DFT results

crystal & symmetry & system & method & remark & result & expt. \\
\hline
tetragonal B$_{2}$PN & P$\bar{4}$m2, no. 115 & O$_{P}$ defect, 1 in 8 & B3LYP & doubtful & calculated widest gap in the density of states around E$_{F}$ 1.490 eV; net spin magnetisation per cell 0.003 Bohr magnetons; largest local magnetic moment (spin contribution) 0.001 Bohr magnetons & - \\
rhombohedral AlGaNAs & R3m, no. 160 & (11$\bar{2}$0) facet, 3.6 Å film & GGA-PBEsol & - & electron affinity (EA) 3.63 eV & - \\
rhombohedral WVCN & R3m, no. 160 & (11$\bar{2}$0) facet, 4.5 Å film & MACE-MPA-0 (machine-learned potential) & - & surface energy γ 2.24 J m⁻² & - \\
orthorhombic NaGe$_{2}$N$_{3}$ & Cmc2$_{1}$, no. 36 & - & HSE06@PBE & - & calculated widest gap in the density of states around E$_{F}$ 3.598 eV; calculated energy separation between the highest filled and lowest empty states 3.598 eV & - \\
Mg2ZnCd3O6 & Cm & - & HSE03 & doubtful: it includes the strain energy of another functional's geometry & ΔH$_{mix}$ relative to Mg$_{5}$ZnO$_{6}$ (P31m) and ZnCd$_{5}$O$_{6}$ (P31m) 1.884 meV per atom & - \\
orthorhombic PtIr$_{6}$ & Immm, no. 71 & Co$_{Pt}$ defect, 14.3% Co & GGA-PBEsol & - & density of electronic states g(E) within roughly 0.4 eV on either side of the Fermi level 1.008 states/eV per atom; spin polarisation in the vicinity of the Fermi level -0.33 %; largest local magnetic moment (spin contribution) 1.451 Bohr magnetons & - \\
CoAgAs2 & P-3m1 & - & SevenNet-l3i5 (machine-learned potential) & - & heat of formation -0.11 eV per atom & - \\
orthorhombic AlGaCu$_{2}$O$_{4}$ & Pnnm, no. 58 & - & GGA-PBEsol & - & heat of formation -1.77 eV per atom & - \\
Al5As4Sb & Cm & C substituting for As (site 1 of 4), 1 in 12 & GGA-PBE & - & length of lattice vector a 7.008 Å; b-axis lattice constant 4.051 Å; c-axis lattice parameter 16.86 Å; average nearest-neighbor distance at the 4-coordinate dopant site 2.032 Å; atomic volume change ΔΩ/Ω$_{0}$ -4.516 % & - \\
orthorhombic MoGeSi & Fdd2, no. 43 & (0 1 0) facet, 4.4 Å film & GGA-PBEsol & - & workfunction 4.41 eV & - \\
GeSn2SiO8 & Pmmm & - & PW91 & doubtful: it includes the strain energy of another functional's geometry & heat of formation -1.80 eV per atom & - \\
tetragonal NaRbHI & P4mm, no. 99 & (1 1 0) facet, 9.2 Å film & PET-OMat-S+D3(BJ) (machine-learned potential) & - & surface energy γ 0.16 J m⁻² & - \\
monoclinic AlGa$_{3}$Sb$_{4}$ & Cm, no. 8 & neutral Ga$_{Al}$ defect (site 1 of 2), 32-atom cell & GGA-PBEsol & - & calculated energy separation between the highest filled and lowest empty states 0.171 eV & - \\
trigonal Zn$_{2}$Cd$_{2}$S$_{3}$Se & P3m1, no. 156 & neutral S$_{Se}$ defect, 32-atom cell, from the pure elements & GGA-PBEsol & - & energy of formation -0.30 eV & - \\
NiAg & R-3m & (10-10) surface, 3.9 Å film & EAM (force field) & - & surface energy γ 1.25 J m⁻² & - \\
diamond cubic silicon & - & (0 0 1) facet, 13.7 Å film, hydrogen-capped & HSEsol & - & calculated smallest valence-to-conduction band gap at the same k-point 1.614 eV & bulk Si (diamond, Fd-3m): smallest direct gap = 3.4 eV (approximate) \\
rhombohedral GeSiO$_{3}$ & R$\bar{3}$, no. 148 & - & HSE06@PBE & - & calculated electronic band gap 3.77 eV & - \\
rhombohedral Al$_{2}$AsSb & R3m, no. 160 & - & GGA-PBEsol & - & V/N 26.0 A^3/atom & - \\
tetragonal ZnAgTi$_{2}$ & P4/mmm, no. 123 & (1 1 0) facet, 6.0 Å film & GGA-PBE & - & density of electronic states g(E) within roughly 0.2 eV on either side of the Fermi level 1.272 states/eV per atom; spin polarisation in the vicinity of the Fermi level -9.44 %; largest local magnetic moment (spin contribution) 0.308 Bohr magnetons & - \\
NiAs-type CuSn & - & - & r²SCAN & - & density of electronic states g(E) within roughly 0.2 eV on either side of the Fermi level 0.312 states/eV per atom; average Fermi velocity 11.95 10⁵ m/s & - \\
beta-tin(IV) nitride & - & (0001) facet, 6.9 Å film & GGA-PBE & doubtful: it includes the strain energy of another functional's geometry & surface energy γ 1.31 J m⁻² & - \\
trigonal AlInN$_{2}$ & P3m1, no. 156 & - & GGA-PBE & - & length of lattice vector a 3.342 Å; c-axis lattice parameter 16.46 Å & - \\
Bi$_{2}$Sb$_{2}$SeTe$_{5}$ & - & free-standing 2D crystal & r2SCAN+rVV10 & - & IP 5.31 eV & - \\
NiAs-type zirconium monotelluride & - & Pb$_{Zr}$ defect, 1 in 18 & PET-OMat-S (machine-learned potential) & - & substitution energy 2.17 eV & - \\
ilmenite CdTiO3 & R-3 & (10-11) surface, 13.0 Å film & GGA-PBEsol & - & IP 6.26 eV & - \\
rhombohedral WTi$_{7}$C$_{4}$ & R3m, no. 160 & neutral C$_{i}$ defect, 24-atom cell & GGA-PBEsol & - & density of electronic states g(E) within roughly 0.4 eV on either side of the Fermi level 0.495 states/eV per atom & - \\
orthorhombic Pb$_{4}$Pd & Ccce, no. 68 & - & PET-MAD-S 1.6 (machine-learned potential) & - & bulk modulus 41 GPa & - \\
Al5P3As2 & Imm2 & - & GGA-PBEsol & - & V/N 21.4 A^3/atom & - \\
zinc-blende aluminium phosphide & - & (1 1 0) facet, 15.5 Å film & GGA-PBEsol & - & surface energy γ 1.00 J m⁻² & - \\
orthorhombic CoFeSeTe & Pmm2, no. 25 & free-standing 2D crystal, 1 layer & rev-vdW-DF2 & doubtful & workfunction 4.00 eV & - \\
frohbergite (iron ditelluride) & - & Bi$_{Te}$ defect, 1 in 16 & r²SCAN & - & density of electronic states g(E) within roughly 0.4 eV on either side of the Fermi level 0.317 states/eV per atom & - \\
orthorhombic Bi$_{4}$O$_{4}$Cl$_{3}$Br & Amm2, no. 38 & free-standing 2D crystal, 2 layers & PBE+D3(BJ) & - & avg. NN distance r$_{NN}$ 2.578 Å; separation of the outermost nuclei along the surface normal 13.18 Å; mean interlayer distance 7.646 Å & - \\